With MACE-MPA-0 (machine-learned potential), we obtain for PbGe2S3 [Immm] a formation energy of -0.28 eV per atom.

With PBE+U, we obtain for Cr3Co3O8 [R-3m] a formation energy of -1.94 eV per atom.

Calculations on K2TaNbO6 [P4/mmm] with r2SCAN+rVV10 (remark: doubtful: it includes the strain energy of another functional's geometry) yield a formation energy of -2.94 eV per atom.

Calculations on La2InAl2Sb [Imm2] with PBE yield a formation energy of -0.56 eV per atom.

With PET-OMat-S (machine-learned potential), we obtain for HfTiSi4 [Amm2] a formation energy of -0.55 eV per atom.

With PET-OMat-S (machine-learned potential), we obtain for Ti4MoN3 [P63/mmc] a formation energy of -1.34 eV per atom.

With PBE, we obtain for GaBi [Pm-3m] a formation energy of 0.11 eV per atom.

With PET-OMat-S+D3(BJ) (machine-learned potential), we obtain for CdZnNCl [P3m1] a formation energy of -0.20 eV per atom.

Calculations on TaNiAl2 [I4/mmm] with PBEsol yield a formation energy of -0.10 eV per atom.

Calculations on Bi2Sb2Se3Te3 [Pm] with PBE+D3(BJ) yield a formation energy of -0.24 eV per atom.

Calculations on Co2NF [R3m] with r²SCAN (remark: doubtful: it includes the strain energy of another functional's geometry) yield a formation energy of -0.60 eV per atom.

Calculations on MgCu5S6 [Cm] with PBE yield a formation energy of -0.35 eV per atom.

Calculations on NiCu7In4 [P-3m1] with WC (remark: doubtful: it includes the strain energy of another functional's geometry) yield a formation energy of 0.03 eV per atom.

With LDA, we obtain for RbRe2O6 [Fd-3m] (remark: doubtful: it includes the strain energy of another functional's geometry) a formation energy of -1.96 eV per atom.

With RPBE, we obtain for a sheet of InSbSe3 (remark: doubtful: it includes the strain energy of another functional's geometry) a formation energy of -0.31 eV per atom.

With PBEsol, we obtain for MoVS2Se2 [P-6m2] (remark: doubtful: it includes the strain energy of another functional's geometry) a formation energy of -0.83 eV per atom.

Calculations on Ir4GeSi3 [R3] with PBE yield a formation energy of -0.46 eV per atom.

With r²SCAN, we obtain for AlGa3As2Sb2 [P1] (ordering with P1 symmetry, 42% of pairs unlike) (remark: doubtful: it includes the strain energy of another functional's geometry) a formation energy of -0.33 eV per atom.

Calculations on Ta3WSi8 [Immm] with PBE yield a formation energy of -0.39 eV per atom.

Calculations on YSiGeNbSe8 [I-4m2] with r²SCAN yield a formation energy of -0.71 eV per atom.

Calculations on Ba2TiNbO6 [Fm-3m] with PBEsol yield a formation energy of -3.12 eV per atom.

With r²SCAN, we obtain for KNa4AgSb2 [R-3m] (remark: doubtful: it includes the strain energy of another functional's geometry) a formation energy of -0.50 eV per atom.

With r²SCAN, we obtain for Hf4Co7Ge6 [Im-3m] (remark: doubtful: it includes the strain energy of another functional's geometry) a formation energy of -0.52 eV per atom.

With revTPSS, we obtain for WMoSi [P3m1] (remark: doubtful: it includes the strain energy of another functional's geometry) a formation energy of 0.14 eV per atom.

Calculations on LaGe [Pnma] with r²SCAN yield a formation energy of -0.94 eV per atom.

With MACE-MPA-0 (machine-learned potential), we obtain for Sc3Ta2N3O4 [I-4m2] a formation energy of -2.11 eV per atom.

Calculations on AuBi2Sb2 [Aea2] with MACE-MPA-0 (machine-learned potential) yield a formation energy of 0.05 eV per atom.

Calculations on TiPdGe [P-62m] with LDA (remark: doubtful: it includes the strain energy of another functional's geometry) yield a formation energy of -0.75 eV per atom.

Calculations on GeS [Ibam] with r²SCAN (remark: doubtful: it includes the strain energy of another functional's geometry) yield a formation energy of -0.14 eV per atom. Measurements on GeS (orthorhombic, Pnma) find a formation enthalpy of -69 kJ/mol, or -0.358 eV/atom.

Calculations on FeNbO4 [Cmmm] with r²SCAN (remark: not the ground state; doubtful: it includes the strain energy of another functional's geometry) yield a formation energy of -2.35 eV per atom.

Calculations on a two-dimensional structure of Bi2Se3 with PBE+D3(BJ) yield a formation energy of -0.33 eV per atom.

Calculations on TaNbS5 [Amm2] with PBE yield a formation energy of -0.65 eV per atom.